Computed values

Task: estimate the DFT (r2SCAN) result for monoclinic (P21/c) ZrO2 with Sr on 6.25% of the cation sites and W on 6.25% of the cation sites (stress-free, one quasi-random Zr28Sr2W2O64 cell) (remark: not checked against measurements).
Answer: ΔE relative to the polar Pca2_1 phase -30.3 meV per formula unit

Q: What does r2SCAN+rVV10 give for Pbcn-phase Hf0.75Zr0.25O2 with Ga substituting 12.5% of the cations, compensated by O vacancies at 3.12% of O sites (fully relaxed, single Hf21Zr7Ga4O62 SQS) (remark: not checked against measurements)?
A: The ΔE relative to the polar Pca2_1 phase is 62.9 meV per formula unit.